Calculated properties

1. Si(100)-(2×1):H with H–Si–Si–H dimers, Sn atom (in C6H18N3Sn; bonded to 3 N, and to Si of the surface) of the adsorbed product of the step Si-H* + Sn(NMe2)4 → Si-Sn(NMe2)3* + HNMe2, adsorbate coverage of 0.85 per nm²: r2SCAN+rVV10 (remark: the product may have lower forms) shortest bond length Sn-N 2.03 Å, longest bond length Sn-N 2.05 Å, bond length Sn-Si (to the surface) 2.59 Å, height above the adsorbate-free surface's top heavy atom 2.5 Å